Computed values

Within r2SCAN with HSE06 band edges, an As interstitial defect in B-Nb2O5 (remark: a lower state may be missing; a further charge may be stable) is found to have a highest stable charge of 5 e and a lowest stable charge of -1 e. Within r2SCAN with HSE06 band edges, a Re substitutional on La in A-type La2O3 (remark: a further charge may be stable) is found to have a highest stable charge of 4 e and a lowest stable charge of -4 e. Within DFT-HSE06, a vacancy of Mo in free-standing monolayer MoSSe (Janus 2H) (remark: a charge is only barely stable) is found to have a highest stable charge of 1 e and a lowest stable charge of -2 e. Within DD-RSH-CAM, a C substitutional on Zn in ordered inverse spinel Zn2SnO4 (space group P4_122, No. 91) (Wyckoff 4a site, 6-fold coordinated by O, mean neighbour distance 2.13 Å) (remark: a lower state may be missing; a further charge may be stable) is found to have a highest stable charge of 2 e and a lowest stable charge of 0.00 e.